Simulation summary

TASK gives N replacing O, plus added H, near the interface of an amorphous SiO2 layer on amorphous InGaZnO4 (in the amorphous InGaZnO4, 6.3 Å away from interface 2) (remark: one site in one model; the passivant doesn't stay bonded at the defect; includes a wider rearrangement of the stack; an unsure charge correction; the same calculation in HSE06 missed its lab check) a thermodynamic transition level ε(+6/+2) relative to the valence band maximum of amorphous InGaZnO4 of 1.05 eV.